DFT (PBEsol) gives the band of the O-H stretch of OH bonded to three Mg (6 modes per cell) at the reacting site before the step O-H* + MoO2Cl2 → O-MoO2Cl* + HCl on hydroxylated MgO(111), with 13.1 bridging OH per nm² (0.9 nm² supercell) (remark: not checked against measurements) an integrated IR absorption intensity per cell, polarised along the surface normal of 14 km/mol.
RPBE//rev-vdW-DF2 gives an Al(CH₃)₃ surface species on the mixed Al–Ni termination of NiAl(110) with cyclopentadienyl (Cp) preadsorbed at an areal density of 1.8 nm⁻² (1.64 nm² surface supercell) (remark: the same calculation in rev-vdW-DF2 missed its lab check on clean surfaces) an E_ad (negative = bound) of -0.10 eV.
B2GP-PLYP-D3(BJ)//ωB97X-D3(BJ) gives the vapor-phase elimination of atomic H from BH₂(NCO) to give BH(NCO) (remark: not checked against measurements) an energy required to break the bond at T = 0 K of 4.29 eV.
r2SCAN+rVV10 gives polar orthorhombic (Pca21) HfO2 with Si on 6.25% of the cation sites, with the dopants filling adjacent cation planes in turn, normal to the polar phase's c axis (stress-free, Hf30Si2O64 cell) (remark: not checked against measurements) a cell parameter a of 5.259 Å, a unit-cell edge b of 5.003 Å and a lattice parameter c of 5.030 Å.
hybrid DFT (HSE06) predicts that D022 Al3Hf [I4/mmm] (D022 structure) (remark: not checked against measurements) has a ρλ along the a axis at constant λ of 14.9 ×10⁻¹⁶ Ω m², a ρλ along the c axis at constant λ of 16.3 ×10⁻¹⁶ Ω m² and a ρλ averaged over directions at constant λ of 15.3 ×10⁻¹⁶ Ω m².
ωB97M-V//ωB97X-D3(BJ) gives the gas-phase fragmentation [SiHBrI₂]⁺ (rearranged structure) → [SiHBrI]⁺ + I (remark: not checked against measurements) a dissociation energy D_0 of 1.09 eV.
DFT (r2SCAN) gives a Cu interstitial defect in sinoite (Si₂ON₂) a shortest Cu–N bond length, q = +2 of 2.17 Å and a shortest Cu–O bond length, q = -1 of 2.13 Å.
DFT (PBEsol) predicts that tantalum at the (10-12)[1-210] symmetric tilt grain boundary in hcp ruthenium (one solute per 0.69 nm² of boundary area) (remark: the same calculation in r2SCAN missed its lab check) has an energy change on moving the solute from a substitutional site in bulk Ru to the most stable segregation site of -0.56 eV.